Calculated properties

## monoclinic vanadium selenide V2Se3 (Cm)
DFT (r2SCAN) results
Hill shear modulus: 35.92 GPa
E_Hill: 90.22 GPa
ν (Hill average): 0.256
longitudinal wave velocity of the polycrystalline aggregate: 4.297 km s⁻¹
transverse wave speed cT in a polycrystalline solid: 2.461 km s⁻¹
elastic Debye temperature θD: 305.2 K

## monoclinic Rb4ZnCdPbSn (Cm)
MACE-MPA-0 (machine-learned potential) results
Hill shear modulus: 5.53 GPa
E_Hill: 14.07 GPa
ω_max(Γ) of the simulation cell: 176.7 cm^-1
energy relative to the composition-weighted average of Rb4Zn2PbSn and Rb4Cd2PbSn in their Amm2 forms: 1.849 meV/atom
ν (Hill average): 0.273
longitudinal wave velocity of the polycrystalline aggregate: 2.065 km s⁻¹

## rhombohedral lutetium copper oxide LuCuO2 (R-3m)
DFT-PBEsol results
Hill shear modulus: 37.89 GPa
E_Hill: 103.9 GPa
elastic stiffness constant C11: 197.0 GPa
elastic stiffness constant C12: 68.11 GPa
elastic stiffness constant C13: 103.1 GPa

## orthorhombic indium gallium telluride InGa4Te7 (Pmn21)
PET-OMat-S (machine-learned potential) results
Hill shear modulus: 9.04 GPa
E_Hill: 21.61 GPa
ν (Hill average): 0.195